Computed values

crystal	symmetry	system	method	remark	result
the aqueous cleavage of the Si-Si bond of Si(OH)3-SiH3 (a cluster model of silicon) by HF2⁻	-	1 further explicit water, etchant at 1 mol/L, associative path	ωB97M-V/SMD//B3LYP-D4	this method missed its lab check; the change with temperature is unreliable; with so few waters the separated reactants lie too high, so the etchant seems too reactive	Gibbs free energy of activation ΔG‡ at 80 °C for the greatest climb from the reactants or any previously reached minimum 57.0 kJ mol⁻¹; log10 of the Eyring rate constant per bond (s⁻¹) at 80 °C and 1 M etchant 4.4
heavily doped SiGe (F-43m) with 1.56% substitution of Ge by Sb ([Sb] = 3.7×10²⁰ cm⁻³)	-	ordered alloy, neutral dopants in a periodic supercell, undoped r2SCAN lattice parameters, without SOC	r2SCAN meta-GGA	the same calculation in HSE06 missed its lab check	optical effective mass for the same electron doping modeled by a rigid Fermi-level shift in the undoped host 0.333 m0; unscreened intraband plasma energy ħω_p of the dopant-free host with the Fermi level rigidly shifted to the same electron density 1.23 eV
pristine (001) facet of monoclinic-phase WO$_3$	-	ordered monolayer of the phosphonic acid C8H19O3P (R-PO(OH)2 → RPO3H* + H*, R = octyl, H* on a surface anion), grafting density 3.69 molecules/nm², 2 per simulation cell	rev-vdW-DF2	this kind of calculation missed its lab check; protons moved, so the layer isn't quite the equation's product	film thickness from the topmost atom of the uncoated substrate to the topmost atom of the monolayer, ignoring hydrogen 8.5 angstrom
hcp Mg	P6$_3$/mmc, #194	r²SCAN geometry	LAK	-	Sharvin conductance per unit area through the (0001) plane 0.681 ×10¹⁵ S/m²; Sharvin conductance per unit area through the (10$\bar{1}$0) plane 0.639 ×10¹⁵ S/m²; Sharvin conductance per unit area through the (11$\bar{2}$0) plane 0.651 ×10¹⁵ S/m²; Sharvin conductance per unit area through the (10$\bar{1}$1) plane 0.667 ×10¹⁵ S/m²